r2SCAN molecular dynamics gives the recoil ejection of Cu from the surface of (111)-oriented copper with 9.1 × 10¹⁴ oxygen atoms/cm² added to its bare surface (kick along the outward normal to the Cu atom, which has 6 Cu-Cu and 2 Cu-O bonds to the surface and lies 0.75 Å below the highest atom, 0.66 nm² cell at 0 K, one trajectory after a recoil of 7.825 eV) (remark: may be off, as the trajectory didn't conserve energy well) a kinetic energy of the Cu along the normal (at 108.06 fs) of 1.37 eV, a kinetic energy of the Cu along the normal (at 135.06 fs) of 1.11 eV and a kinetic energy of the Cu along the normal (at 162.06 fs) of 1.00 eV.